Computed values

Task: estimate the DFT-r2SCAN result for the (010) facet of indium gallium aluminum phosphide (InGaAlP₃) [Cm] (3.9 Å film).
Answer: surface formation energy 0.7 J/m^2

Q: What does DFT-PBE give for intermetallic ZrNiAl (101̄0) [P6̄2m] (6.0 Å film)?
A: The surface formation energy is 2.1 J/m^2.

Q: What does MEAM (force field) give for fcc Al (001) (6.0 Å film)?
A: The surface formation energy is 0.8 J/m^2.
Experimentally, Al (fcc, Fm-3m) has a mean surface energy of 1.169 J/m² (polycrystal, ultrasonic measurement).

Q: What does DFT-PBEsol give for intermetallic RuCoAl₂ (110) [P4/mmm] (6.2 Å film)?
A: The surface formation energy is 2.5 J/m^2.